Relaxed structures from a DFT study of these cases:
- a layer of atomic O on the Al-terminated RuAl(100) surface; 5.6 O atoms/nm²
- subsurface interstitial O under the Al-terminated RuAl(100) surface
- inward diffusion of O at the Al-terminated RuAl(100) surface
- outward diffusion of O at the Al-terminated RuAl(100) surface
- the transition state for diffusion of O into the Al-terminated RuAl(100) surface

They can include metastable forms, forms that only their symmetry keeps from distorting, and reference structures, such as a clean host or a free molecule. Many lattices were held, and may come from another functional. Learned potentials proposed many of the starting structures, and made any amorphous part.

A slab (40 Al, 4 O and 32 Ru atoms), relaxed in rev-vdW-DF2 with the first 24 atoms held:
76
Lattice="8.4615 0 0 0 8.4615 0 0 0 25.5" pbc="T T F"
Al 0 0 5.5
Al 4.231 0 5.5
Al 2.115 2.115 5.5
Al 6.346 2.115 5.5
Al 0 4.231 5.5
Al 4.231 4.231 5.5
Al 2.115 6.346 5.5
Al 6.346 6.346 5.5
Ru 2.115 0 6.996
Ru 6.346 0 6.996
Ru 0 2.115 6.996
Ru 4.231 2.115 6.996
Ru 2.115 4.231 6.996
Ru 6.346 4.231 6.996
Ru 0 6.346 6.996
Ru 4.231 6.346 6.996
Al 0 0 8.492
Al 4.231 0 8.492
Al 2.115 2.115 8.492
Al 6.346 2.115 8.492
Al 0 4.231 8.492
Al 4.231 4.231 8.492
Al 2.115 6.346 8.492
Al 6.346 6.346 8.492
Ru 6.346 0.004 10.001
Ru -0.001 2.111 10.006
Ru 4.226 2.121 9.985
Ru 2.119 4.232 9.983
Ru 6.34 4.235 9.985
Ru 0.006 6.339 9.982
Ru 4.23 6.347 9.985
Ru 2.12 8.456 9.982
Al 4.225 0.015 11.47
Al 2.124 2.114 11.466
Al 6.309 2.142 11.472
Al 0.002 4.229 11.461
Al 4.22 4.239 11.486
Al 2.125 6.337 11.486
Al 6.356 6.353 11.461
Al 0.021 8.422 11.464
Ru 0.009 2.123 12.936
Ru 2.131 0.004 12.96
Ru 4.206 2.135 12.983
Ru 2.097 4.215 12.991
Ru 6.356 4.266 12.966
Ru 0.008 6.301 12.96
Ru 4.252 6.362 12.978
Ru 6.326 8.451 12.954
Al 0.192 8.245 14.444
Al 4.18 0.007 14.473
O 7.399 1.076 14.544
Al 2.096 2.108 14.497
Al 6.151 2.382 14.481
Al 8.458 4.187 14.503
Al 4.196 4.301 14.493
Al 2.177 6.294 14.493
Al 6.335 6.308 14.492
Ru 4.201 2.134 15.935
Ru 8.455 6.294 15.919
Ru 2.086 8.444 15.948
Ru 6.276 8.449 16.001
Ru 2.109 4.191 16.127
Ru 4.267 6.419 16.116
Ru 6.357 4.265 16.157
Ru 0.065 2 16.293
Al 6.302 2.108 17.332
Al 4.226 4.286 17.322
Al 4.181 0.059 17.436
Al 0.007 4.201 17.357
Al 2.124 6.337 17.376
Al 2.185 2.046 17.516
Al 6.402 6.435 17.53
Al 8.434 8.239 17.75
O 1.688 7.852 18.24
O 3.682 1.517 18.385
O 7.388 7.209 18.764

A slab (40 Al, 4 O and 32 Ru atoms), relaxed in rev-vdW-DF2 with the first 24 atoms held:
76
Lattice="8.4615 0 0 0 8.4615 0 0 0 25.5" pbc="T T F"
Al 0 0 5.5
Al 4.231 0 5.5
Al 2.115 2.115 5.5
Al 6.346 2.115 5.5
Al 0 4.231 5.5
Al 4.231 4.231 5.5
Al 2.115 6.346 5.5
Al 6.346 6.346 5.5
Ru 2.115 0 6.996
Ru 6.346 0 6.996
Ru 0 2.115 6.996
Ru 4.231 2.115 6.996
Ru 2.115 4.231 6.996
Ru 6.346 4.231 6.996
Ru 0 6.346 6.996
Ru 4.231 6.346 6.996
Al 0 0 8.492
Al 4.231 0 8.492
Al 2.115 2.115 8.492
Al 6.346 2.115 8.492
Al 0 4.231 8.492
Al 4.231 4.231 8.492
Al 2.115 6.346 8.492
Al 6.346 6.346 8.492
Ru 2.117 0.002 9.991
Ru 6.344 0.001 9.989
Ru 4.231 2.117 9.99
Ru 8.461 2.113 9.991
Ru 2.117 4.231 9.987
Ru 6.343 4.23 9.988
Ru 0 6.343 9.986
Ru 4.231 6.347 9.985
Al 4.233 0.008 11.469
Al 2.116 2.121 11.476
Al 6.342 2.114 11.478
Al 4.228 4.232 11.47
Al 8.459 4.221 11.466
Al 2.113 6.352 11.471
Al 6.346 6.35 11.472
Al 8.459 8.452 11.46
Ru 2.133 0.011 12.972
Ru 6.331 0.004 12.975
Ru 4.226 2.133 12.973
Ru 8.459 2.124 12.99
Ru 2.11 4.239 12.971
Ru 6.343 4.229 12.975
Ru 4.23 6.346 12.959
Ru 8.459 6.311 12.957
Al 0.009 8.451 14.243
Al 2.167 6.328 14.437
Al 6.294 6.306 14.445
Al 4.236 8.448 14.449
Al 6.366 2.142 14.465
Al 2.094 2.161 14.45
Al 8.452 4.159 14.477
Al 4.224 4.281 14.477
Ru 4.228 2.117 15.876
Ru 0.008 6.281 15.876
Ru 6.373 8.46 15.927
Ru 2.147 0.038 15.972
Ru 6.355 4.221 16.11
Ru 2.083 4.278 16.085
Ru 4.226 6.45 16.108
O 0.012 8.365 16.177
Ru 8.415 2.046 16.255
Al 2.174 2.181 17.303
Al 4.217 4.28 17.258
Al 8.452 4.282 17.339
Al 4.3 0.076 17.434
Al 6.34 6.339 17.424
Al 6.209 2.127 17.493
Al 2.122 6.393 17.483
Al 0.033 0.046 18.079
O 6.933 7.729 18.362
O 4.872 1.426 18.469
O 1.441 7.597 18.594

A slab (40 Al, 4 O and 32 Ru atoms), relaxed in rev-vdW-DF2 with the first 24 atoms held:
76
Lattice="8.4615 0 0 0 8.4615 0 0 0 25.5" pbc="T T F"
Al 0 0 5.5
Al 4.231 0 5.5
Al 2.115 2.115 5.5
Al 6.346 2.115 5.5
Al 0 4.231 5.5
Al 4.231 4.231 5.5
Al 2.115 6.346 5.5
Al 6.346 6.346 5.5
Ru 2.115 0 6.996
Ru 6.346 0 6.996
Ru 0 2.115 6.996
Ru 4.231 2.115 6.996
Ru 2.115 4.231 6.996
Ru 6.346 4.231 6.996
Ru 0 6.346 6.996
Ru 4.231 6.346 6.996
Al 0 0 8.492
Al 4.231 0 8.492
Al 2.115 2.115 8.492
Al 6.346 2.115 8.492
Al 0 4.231 8.492
Al 4.231 4.231 8.492
Al 2.115 6.346 8.492
Al 6.346 6.346 8.492
Ru 2.111 0.005 9.985
Ru 0 2.113 10.004
Ru 4.235 2.12 9.983
Ru 2.119 4.233 9.987
Ru 6.34 4.235 9.988
Ru 4.231 6.345 9.986
Ru 8.457 6.341 9.984
Ru 6.344 8.459 9.987
Al 4.235 0.005 11.467
Al 2.153 2.13 11.472
Al 6.341 2.123 11.467
Al 4.231 4.232 11.485
Al 8.45 4.23 11.465
Al 6.339 6.348 11.486
Al 2.111 6.352 11.465
Al 8.449 8.425 11.469
Ru 0.017 2.101 12.901
Ru 2.135 8.449 12.929
Ru 6.331 0.022 12.979
Ru 4.257 2.132 12.973
Ru 6.354 4.225 13.009
Ru 2.086 4.26 12.978
Ru 4.225 6.344 12.976
Ru 8.445 6.31 12.962
Al 2.24 2.286 14.422
Al 8.333 8.316 14.404
Al 4.237 0.005 14.454
Al 6.377 2.125 14.51
Al 8.446 4.225 14.517
Al 4.232 4.289 14.482
Al 2.099 6.338 14.477
Al 6.288 6.318 14.5
O 0.738 1.376 14.921
Ru 2.08 0.042 15.947
Ru 4.224 2.146 15.868
Ru 8.422 6.364 15.934
Ru 6.36 0.025 15.988
Ru 4.159 6.421 16.041
Ru 2.073 4.252 16.149
Ru 6.337 4.177 16.156
Ru 8.363 2.011 16.701
Al 4.191 0.023 17.326
Al 4.193 4.336 17.293
Al 8.454 4.313 17.427
Al 6.265 6.336 17.366
Al 2.292 2.118 17.468
Al 2.028 6.468 17.462
Al 6.076 2.061 17.603
Al 8.337 8.265 17.927
O 4.345 1.588 18.281
O 6.613 7.802 18.337
O 0.963 7.101 18.722
